DFT results

SiO₂(101) (α-cristobalite, single SiOH: 4.9 nm⁻²), Hf atom (in C10H12HfLaO3; bonded to 3 O, and to 2 O of the surface) of the adsorbed product of the step Hf-O-H* + LaCp3 → Hf-O-La(C5H5)2* + CpH (earlier: HfCl4 binds at O-H and loses Cl as HCl, then H2O replaces the grafted group's Cl with OH, releasing HCl (three times)), adsorbed at an areal density of 0.61/nm²
functional: r2SCAN ΔSCF on r2SCAN+rVV10 geometries
remark: its lab check passed, but had no case like this; its calibration, in a metal, may not carry over; the product may have lower forms; less sure, as electrons probably drifted into a level that the hole pulls down; less sure for a transition metal in a compound
core-level Hf 4f7/2 binding energy (from the vacuum level of the adsorbate-free surface, calibrated to one measured line): 22.48 eV

pristine (001) facet of m-HfO₂, surface Hf atom (bonded to 6 O; 0.9 Å below the adsorbate-free surface's top heavy atom) beside reacted MeOH (split into CH3O (on Hf) and H (on O)), adsorbed at an areal density of 0.95/nm²
functional: HSE06 ΔSCF on r2SCAN+rVV10 geometries
remark: its lab check passed, but had no case like this; the surface is metastable, as it has a lower form; its calibration, in a metal, may not carry over; other products may be lower; less sure for a transition metal in a compound
core-level Hf 4f7/2 binding energy (from the vacuum level of the adsorbate-free surface, calibrated to one measured line): 22.22 eV

clean (0001) surface of ruthenium, Hf atom (bonded to 4 N, and to Ru of the surface) of intact adsorbed Hf(NMe2)4, adsorbed at an areal density of 0.99/nm²
functional: RPBE ΔSCF on r2SCAN+rVV10 geometries
remark: its lab check passed, but had no case like this; its calibration, in a metal, may not carry over; less sure for a transition metal in a compound
core-level Hf 4f7/2 binding energy (from the Fermi level, calibrated to one measured line): 14.98 eV

pristine (-111) facet of m-ZrO₂, Hf atom (in C9H24HfN3; bonded to 3 N, and to 3 O of the surface) of the adsorbed product of the step Hf(NEtMe)4 → Hf(NEtMe)3* + NEtMe*, adsorbed at an areal density of 0.75/nm²
functional: PBEsol ΔSCF on r2SCAN+rVV10 geometries
remark: its lab check passed, but had no case like this; its calibration, in a metal, may not carry over; the product may have lower forms; less sure for a transition metal in a compound
core-level Hf 4f7/2 binding energy (from the vacuum level of the adsorbate-free surface, calibrated to one measured line): 20.87 eV

Ge(100)-(2×1) with every dimer capped by one OH and one H, the OH groups aligned on one side of the row, Hf atom (in C9H24HfN3; bonded to 3 N, and to O of the surface) of the adsorbed product of the step O-H* + Hf(NEtMe)4 → O-Hf(NEtMe)3* + HNEtMe, adsorbed at an areal density of 0.78/nm²
functional: HSE06 ΔSCF on r2SCAN+rVV10 geometries
remark: its lab check passed, but had no case like this; its calibration, in a metal, may not carry over; the product may have lower forms; less sure for a transition metal in a compound
core-level Hf 4f7/2 binding energy (from the vacuum level of the adsorbate-free surface, calibrated to one measured line): 19.95 eV

Si0.5Ge0.5(100)-(2×1), with one H on each dimer atom, Hf atom (bonded to 4 Cl and H) of intact adsorbed HfCl4, coverage 0.82 per nm²
functional: r2SCAN ΔSCF on r2SCAN+rVV10 geometries
remark: its lab check passed, but had no case like this; one random arrangement of the alloy; its calibration, in a metal, may not carry over; less sure, as electrons probably drifted into a level that the hole pulls down; less sure for a transition metal in a compound
core-level Hf 4f7/2 binding energy (from the vacuum level of the adsorbate-free surface, calibrated to one measured line): 22.33 eV

bare Mo(110), Hf atom (in C11H13Hf; bonded to H and 11 C, and to 3 Mo of the surface) of reacted HfCp2Me2 (split into C11H13Hf (on Mo) and CH3 (on Mo)), coverage 0.89 per nm²
functional: RPBE ΔSCF on r2SCAN+rVV10 geometries
remark: its lab check passed, but had no case like this; its calibration, in a metal, may not carry over; other products may be lower; less sure for a transition metal in a compound
core-level Hf 4f7/2 binding energy (from the Fermi level, calibrated to one measured line): 15.33 eV

AlN(10-10) with 1 ML of NH₂ on Al and 1 ML of H on N (1 ML = one per top-layer atom of that element), Hf atom (in Cl3Hf; bonded to 3 Cl, and to 2 N of the surface) of the adsorbed product of the step N-H* + HfCl4 → N-HfCl3* + HCl, adsorbed at an areal density of 1.08/nm²
functional: PBEsol ΔSCF on r2SCAN+rVV10 geometries
remark: its lab check passed, but had no case like this; its calibration, in a metal, may not carry over; the product may have lower forms; less sure for a transition metal in a compound
core-level Hf 4f7/2 binding energy (from the vacuum level of the adsorbate-free surface, calibrated to one measured line): 20.16 eV

chlorine-passivated Si(100)-2×1 surface with a single Cl on every dimer atom, Hf atom (in C11H13Hf; bonded to 11 C, and to Cl of the surface) of reacted HfCp2Me2 (split into C11H13ClHf (with Cl from the slab, with no bond to the surface) and CH3 (on Si)), adsorbed at an areal density of 0.85/nm²
functional: HSE06 ΔSCF on r2SCAN+rVV10 geometries
remark: its lab check passed, but had no case like this; its calibration, in a metal, may not carry over; other products may be lower; less sure for a transition metal in a compound
core-level Hf 4f7/2 binding energy (from the vacuum level of the adsorbate-free surface, calibrated to one measured line): 20.82 eV